IrPdCuGa (F-43m), Vac_Ga^{0} defect, 32-atom supercell
functional: GAM
N(E) within ~0.4 eV of EF: 0.675 states/eV per atom

AgNi5Te8 (I-4m2), Ag_Ni^{0} defect (4-fold site), 28-atom supercell
functional: DFT (LDA)
N(E) within ~0.4 eV of EF: 0.604 states/eV per atom

Cu3Nb2O8 (P-1), Ta_Cu defect (site 1 of 2), 1-in-6 replacement
functional: HISS
remark: not the ground state
calculated occupied-unoccupied gap: 1.503 eV
M_tot per cell: 2 Bohr magnetons
maximum local spin moment: 0.784 Bohr magnetons

Ca2RhF8 (C2/m), (001) facet, 8.5 Å thick film
functional: HSE12s
maximum local spin moment: 0.707 Bohr magnetons